crystal; space group; case; method; result
AgTe2; P-3m1; -; G0W0@r²SCAN; "hot-electron lifetime at 2 eV (G0W0) 3.0 fs; hot-electron inelastic mean free path at 2 eV calculated with G0W0 1.7 nm; hot-electron inelastic mean free path at 5 eV calculated with G0W0 2.3 nm; τ_h at 2 eV (G₀W₀) 4.5 fs; hole λ_inel (2 eV, G₀W₀) 3.8 nm"
Zr5Te3I; Cm; start: r²SCAN; G0W0@r²SCAN; "hot-electron lifetime at 2 eV (G0W0) 6.3 fs; hot-electron inelastic mean free path at 2 eV calculated with G0W0 1.7 nm; τ_h at 2 eV (G₀W₀) 3.8 fs; hole λ_inel (2 eV, G₀W₀) 0.8 nm; hot-electron inelastic mean free path at 5 eV calculated with G0W0 0.4 nm"